Calculated properties

formula	space group	system	method	remark	result
amorphous SiO2 with a surface F coverage of 4.1 nm⁻²	-	etch step (*O)SiF3 + ClF3(g) → *OClF2 + SiF4(g) (ClF3 breaking the last Si-O back bond; once the site has reacted with 1 HF), scission of the 1.61 Å bond at the Si with starting bonds Si-F 1.56, 1.57, 1.57 Å and Si-O 1.61 Å, in-plane cell area 1.45 nm²	RPBE//r2SCAN+rVV10	not checked against measurements; one patch of a glass that a learned potential made; one site of one small amorphous model; the surface is metastable, as it has a lower form	adsorption energy before reaction (negative if bound) 0.26 eV; reaction energy (from the separated reactants to the separated products, at the best site found) -0.56 eV
gas-phase reaction AlBr3(py) → AlBr3 + pyridine	-	py: pyridine	a collision-limit estimate on PBE0-D3(BJ)	not checked against measurements	log10 of an upper bound on the high-pressure rate constant in s⁻¹ (200 °C) -0.1; log10 of an upper bound on the high-pressure rate constant in s⁻¹ (300 °C) 3.1; log10 of an upper bound on the high-pressure rate constant in s⁻¹ (400 °C) 5.4
amorphous WO3 slab with a surface OH density of 4.1 per nm², modeling the native oxide on tungsten	-	reaction O-[C3H9Si]* + MoO2Cl2 → O-MoOCl2(O[C3H9Si])* at a full inhibitor layer of (dimethylamino)trimethylsilane (bound by SiMe3(NMe2) + H* → SiC3H9* + C2H7N; 2.7 per nm²), less one molecule per cell,, 1.46 nm² supercell, gas pressure 10 Pa	transition-state theory on r2SCAN+rVV10	not checked against measurements; one patch of a glass that a learned potential made; the product can fall back, so it assumes a further step that takes 1 s; with estimated vibrations	log10 of the net rate per site in s⁻¹, ignoring competing reactions (250 °C) -9.7; log10 of the net rate per site in s⁻¹, ignoring competing reactions (400 °C) -9.4; log10 of the net rate per site in s⁻¹, ignoring competing reactions (550 °C) -10.4
Cu(110) with one Cu atom 3.7 Å below the surface replaced by Cl	-	-	rev-vdW-DF2	-	height of Cl above the clean surface's top atoms -3.29 Å; displacement of Cl from the lattice site 0.45 Å; distance from Cl to the nearest Cu 2.46 Å; Bader charge of Cl -0.54 e; largest displacement of a host atom 0.40 Å
thermal ALD of Ru on Ru(10-15) from Ru(tmm)(CO)3, then HCOOH	-	doses: 10 Pa for 2 s then 100 Pa for 10 s, with 5 s purges, tmm: trimethylenemethane	a mean-field microkinetic model on optB88-vdW//rev-vdW-DF2 (worse than guessing on published processes)	this model missed its lab check; every site acts as a step edge in the model; the precursor already loosens a ligand as it lands; the model has no sink for the precursor's carbon, so any that stays limits growth; self-limited growth	net Ru growth per cycle (200 °C) 0.65 atoms/nm²
a-InGaZnO (In:Ga:Zn = 3:1:2)	-	Zn atom (bonded to 4 O at 1.86 to 2.05 Å), defect-free quenched configuration #3	LAK on r2SCAN geometries	such values missed their lab check; a learned potential made the glass	quadrupole coupling C_Q of ⁶⁷Zn -26.6 MHz
one F atom replacing one O atom in amorphous In-Ga-Zn oxide (In:Ga:Zn atomic ratio 1:3:6)	-	on O site, pre-defect bond distances to Ga/Zn/Zn = 1.79/1.90/2.00 Å	HSE06 (relaxed in HSE06)	a learned potential made the glass; not checked against measurements; one site in one model; a lower form of another sort isn't counted	reaction energy of filling the O vacancy (negative if favourable) (from ½F2, charge 0 when empty and +1 when filled, Fermi level at the conduction band minimum) -3.58 eV
cubic ruthenium aluminide	Pm-3m	Cl hopping between interstitial positions	PBEsol + harmonic transition-state theory on rescaled r2SCAN geometries and vibrations	not checked against measurements; the small cell strains the saddle, raising its energy; most of the impurity would be trapped at vacancies, so a measured diffusivity would be lower	log10 of the diffusivity in m²/s (100 °C) -25.2; log10 of the diffusivity in m²/s (400 °C) -16.7; log10 of the diffusivity in m²/s (800 °C) -12.8; activation energy of diffusion (Arrhenius slope at 400 °C) 1.40 eV; log10 of the diffusion prefactor D0 in m²/s (400 °C) -6.3
the sublimation VF5(s) → VF5(g)	-	chain structure, space group Pnma, 8 formula units per primitive cell	r2SCAN-D4//rev-vdW-DF2	the same calculation in rev-vdW-DF2 missed its lab check on differences between like compounds	static sublimation energy (no vibrations) 54.0 kJ/mol; sublimation enthalpy at 298 K (estimated as the static energy minus 2RT) 49.1 kJ/mol; D4 dispersion part of the static sublimation energy 16.3 kJ/mol
reaction SiH3Cl* → SiH2Cl* + H* on Si-terminated CoSi2(111) precovered with 5.4 SiCl per nm²	-	lateral cell area: 1.12 nm²	harmonic transition-state theory on optB88-vdW//rev-vdW-DF2	the same calculation in rev-vdW-DF2 missed its lab check on clean surfaces' barriers; DFT didn't follow the whole path	log10 of the forward rate constant in s⁻¹ (200 °C) 3.1; log10 of the forward rate constant in s⁻¹ (300 °C) 4.5; log10 of the forward rate constant in s⁻¹ (400 °C) 5.5; log10 of the backward rate constant in s⁻¹ (300 °C, per site at unit coverages) 2.8
NiCl2(10-14) surface	-	reaction Ni* + CH3CN(g) → Ni(CH3CN)* at a top Ni atom (originally bonded to 5 Cl), A = 1.44 nm² per surface cell	r2SCAN+rVV10	not checked against measurements	reaction energy of the ligand's uptake -0.91 eV
pristine am-InGaZnO4 surface	-	surface Ga atom (bonded to 3 O, and to C of the adsorbate; 1.9 Å below the adsorbate-free surface's top heavy atom) beside intact adsorbed hexafluorobutadiene, adsorbate coverage of 0.86 per nm²	r2SCAN ΔSCF on r2SCAN+rVV10 geometries	its lab check passed, but had no case like this; one small patch, and a learned potential made the glass; its calibration, in a metal, may not carry over; a bond of the surface opens	core-level Ga 2p3/2 binding energy (from the vacuum level of the adsorbate-free surface, calibrated to one measured line) 1122.87 eV
Ti(OMe)4 adsorbed on fluorinated α-Al2O3(0001), with 15.3 bridging F per nm²	-	0.73 intact molecules per nm²	r2SCAN+rVV10	-	deformation energy of the surface 0.03 eV; deformation energy of the adsorbate 0.04 eV; interaction energy of the deformed adsorbate and surface -0.63 eV; nonlocal dispersion term of the adsorption energy -0.41 eV
a-Si3N4 with 4.3 NH2/nm² and 4.3 NH/nm²	-	reaction [C4H7O2]* + HfCl4 → Cl* + [C4H7O2]HfCl3 at a full inhibitor layer of butanoic acid (bound by nPrCOOH + NH2* → C4H7O2* + NH3; 4.3 per nm²), 1.16 nm² supercell, gas pressure 10 Pa	transition-state theory on optB88-vdW//r2SCAN+rVV10	not checked against measurements; a higher saddle may lie on the way; an unconfirmed saddle; its edge-sharing tetrahedra may be unusually reactive; one patch of a glass that a learned potential made; the separated products may be too high; the slab has a lower form; with estimated vibrations	log10 of the net rate per site in s⁻¹, ignoring competing reactions (150 °C) -22.5; log10 of the net rate per site in s⁻¹, ignoring competing reactions (250 °C) -18.5; log10 of the net rate per site in s⁻¹, ignoring competing reactions (350 °C) -15.8
trigonal ditungsten carbide	P-31m	Ag_C center, most stable of the symmetry-inequivalent sites	PBEsol on r2SCAN geometries	not checked against measurements	solution energy (against bulk Ag and diamond) 6.29 eV
EtNH2 adsorbed on Si(100)-(2×1), with one Cl on each dimer atom	-	0.85 intact molecules per nm²	r2SCAN+rVV10	-	net Bader charge on the adsorbate 0.04 e; vacuum level shift on adsorption -0.93 eV
an isolated pair of neutral Ni and Kr atoms	-	lowest electronic state found, relative to the separate atoms	scalar-relativistic PBE0	not checked against measurements	interaction energy (0.25 Å apart) 10276.3 eV; interaction energy (0.3 Å apart) 6790.6 eV; interaction energy (0.35 Å apart) 4484.2 eV; interaction energy (0.4 Å apart) 3085.4 eV; interaction energy (0.45 Å apart) 2212.4 eV; interaction energy (0.5 Å apart) 1619.0 eV
hydroxylated monoclinic HfO2(-111), with 2.3 terminal OH and 2.3 bridging OH per nm²	-	O atom (in Cl2HHfO; bonded to H and Hf, and to Hf of the surface) of the adsorbed product of the step O-HfCl3* + H2O → O-HfCl2(OH)* + HCl (earlier: HfCl4 binds at O-H and loses Cl as HCl), coverage 0.76 per nm²	r2SCAN on r2SCAN+rVV10 geometries	the product may have lower forms	Bader charge of O (ground state) -1.30 e; Bader charge of O (with the core hole, counting its charge) -0.84 e; adsorbate's gain of Bader electrons with the core hole (which overstates the charge transfer) 0.25
rutile TiO2 with 1 Sr_Ti and 2 H_i per 16-f.u. cell	-	most stable of the configurations tested, unstressed P1 structure, axes as in ideal rutile with a ≤ b	r2SCAN+rVV10	not checked against measurements; the rutile cell can't hold a distortion that may lower it; undoped rutile TiO2 comes out much too soft; includes local shifts around the defects	mean polar displacement of Ti along a 0.006 Å; mean polar displacement of Ti along b 0.041 Å; mean polar displacement of Ti along c 0.004 Å; ionic polarization from formal charges 8.5 μC/cm²
W(110), with half a layer of O in threefold hollows (2×1)	-	band of the symmetric W-O stretch of O bonded to three W (8 modes per cell), A_cell = 1.1 nm²	r2SCAN+rVV10	not checked against measurements	infrared intensity (per cell, field normal to the surface) 40 km/mol
anatase TiO2 with 1 Ba for Ti and 2 Ta for Ti in 16 formula units	-	lowest arrangement found, stress-free, space group P1, the ideal anatase cell's axes a ≤ b, single domain at 0 K and fixed strain	PBEsol	the same calculation in r2SCAN+rVV10 missed its lab check; the cell is polar, so this may be a frozen ferroelectric's response	permittivity between fields of ±1 MV/cm (along b) 49.4; polarization induced by 1 MV/cm (along b, in the stiffer sense) 4.14 μC/cm²; energy density stored at 1 MV/cm (along b, in the stiffer sense) 2.03 J/cm³; polarization induced by 1 MV/cm (along b, in the softer sense) 4.43 μC/cm²; energy density stored at 1 MV/cm (along b, in the softer sense) 2.22 J/cm³
gaseous MnO(OH)⁺	-	quartet, cation of: hydroxooxomanganese	ωB97X-D3(BJ)	-	shortest Mn-O distance (center to ligand) 1.620 Å; longest Mn-O distance (center to ligand) 1.691 Å; O-Mn-O angle 119 degrees
the reaction Ru(PF3)2* → Ru(PF3)* + PF3* on Ru/Si-terminated CsCl-type RuSi(110)	-	-	rev-vdW-DF2	this method puts whole depositions too far uphill	reaction energy (each species adsorbed separately) 0.31 eV
a-InGaZnO (In:Ga:Zn = 3:1:1)	-	O atom (bonded to 3 In and 1 Ga; 3.94 Å from the defect) at interstitial H (charge -1; as a hydroxyl; nearest metals In at 2.7 Å, In at 2.7 Å, In at 3.0 Å, In at 3.3 Å and In at 3.5 Å)	HSE06 on r2SCAN geometries	such values missed their lab check; a learned potential made the glass; it may ionize in a larger cell; metals trap two of the electrons, and in HSE06 such forms are almost never as stable as charge +1	quadrupole coupling C_Q of ¹⁷O -1.78 MHz
polar orthorhombic (Pca21) HfO2 with Co on 9.38% of the cation sites and compensating vacancies on 4.69% of the O sites	-	stress-free, one quasi-random Hf29Co3O61 cell, lowest unconstrained path found for polarization reversal in 32 formula units	PBEsol	not checked against measurements	switching barrier 13.0 meV per formula unit
bare TiN(100)	-	reaction Mo(PhEt)2 → C16H19Mo* + H* (by C-H scission, on the surface's metal atoms; Mo(PhEt)2 = bis(ethylbenzene)molybdenum), 1.16 nm² cell	optB88-vdW//r2SCAN+rVV10	r2SCAN+rVV10 missed its lab check on barriers; a structure isn't fully relaxed; crowded by its periodic images	transition-state energy (relative to the separated reactants) -0.10 eV
gas-phase dissociative electron attachment e⁻ + SnH2Ph → SnH2⁻ + Ph	-	-	PBE0-D3(BJ)//ωB97X-D3(BJ)	not checked against measurements	thermochemical threshold energy at 0 K 0.94 eV
solid Ga2(mmp)2Cl4	-	crystalline molecular solid, P21/c symmetry, primitive-cell Z = 2	PBE0-D4//rev-vdW-DF2	the same calculation in rev-vdW-DF2 missed its lab check on differences between like compounds; melting and decomposition are ignored; this method overstates metal-organics' vapor pressures, on average over tenfold	log10 of the vapor pressure in Pa (25 °C) -4.9; log10 of the vapor pressure in Pa (150 °C) 1.8; log10 of the vapor pressure in Pa (200 °C) 3.4; log10 of the vapor pressure in Pa (250 °C) 4.7; sublimation temperature at a vapor pressure of 1 Torr 433 K
bare NiSi(010), in the setting Pnma, whose b is the shortest axis	-	surface Ni atom (bonded to 4 Si, and to C of the adsorbate; level with the adsorbate-free surface's top heavy atom) beside reacted EtCOOH (split into C3H5O (on Ni and Si) and OH (on Si)), coverage 0.89 per nm²	PBEsol ΔSCF on r2SCAN+rVV10 geometries	its lab check passed, but had no case like this; the thin slab distorts; the surface is metastable, as it has a lower form; other products may be lower	core-level Ni 2p3/2 binding-energy shift (relative to the substrate's own line) -0.72 eV
a-InGaZnO (In:Ga:Zn = 1:3:2)	-	Ga atom (neighbours O at 1.88, 1.92, 1.93 and 1.96 Å; nearest metal Ga at 2.87 Å; 1.7 Å from the defect) at an O vacancy (charge +1; the missing O was bonded to 2 Ga and 1 Zn; nearest metals Ga at 1.7 Å, Ga at 1.7 Å, Zn at 2.6 Å, Ga at 3.3 Å and Zn at 3.5 Å)	HSE06 on r2SCAN geometries	not checked against measurements; a learned potential made the glass; this method's Ga and In couplings were 30 to 70% too small in two measured radicals; the isotropic part lacks core polarization; this form is never the stable one in HSE06	isotropic ⁶⁹Ga hyperfine coupling 322 MHz; principal ⁶⁹Ga hyperfine value (smallest in size) 300 MHz; principal ⁶⁹Ga hyperfine value (middle in size) 304 MHz; principal ⁶⁹Ga hyperfine value (largest in size) 362 MHz
amorphous In-Ga-Zn oxide (In:Ga:Zn = 2:1:1)	-	Zn atom (bonded to 4 O; 3.95 Å from the defect) at an O vacancy holding one H (charge -1; as H on metal; the missing O was bonded to 1 In, 1 Ga and 1 Zn; nearest metals In at 2.2 Å, In at 2.6 Å, Ga at 3.3 Å, Zn at 3.6 Å and Ga at 3.8 Å)	r2SCAN	such values missed their lab check; a learned potential made the glass; it may ionize in a larger cell; metals trap two of the electrons, and in HSE06 such forms are almost never as stable as charge +1; includes a lasting rearrangement of the glass	quadrupole coupling C_Q of ⁶⁷Zn 28.5 MHz; field-gradient asymmetry η 0.23
sphalerite-structure GaN substituted with oxygen on 6.25% of the anion sites and compensating metal vacancies on 2.08% of the cation sites	-	Ga47N45O3 cell at its equilibrium lattice parameters	r2SCAN+rVV10	-	volume per cation site 22.58 Å³